Calculated properties

orthorhombic ordered PbSe0.625S0.125Te0.25 [F222, No. 22]
functional: HSE
heat of formation: -0.5 eV per atom

tetragonal Ga2MoTi3 (110) surface [P4/mmm, No. 123], 9.0 Å film
functional: r2SCAN-L
remark: doubtful: it includes the strain energy of another functional's geometry
surface energy: 1.8 J m-2